At the DFT-r2SCAN level, Co3S8 [R-3] shows a total magnetic moment per atom of 0.09 μ_B/atom. According to DFT-r2SCAN, Mo3S4 [Amm2] has a total magnetic moment per atom of 0.00 μ_B/atom. At the DFT-PBE level, As3 Cs6 In1 [P21/m] shows a total magnetic moment per atom of 0.00 μ_B/atom. At the HSEsol level, Cu2 Po4 Si1 Zn1 [I-4] shows a total magnetic moment per atom of 0.00 μ_B/atom.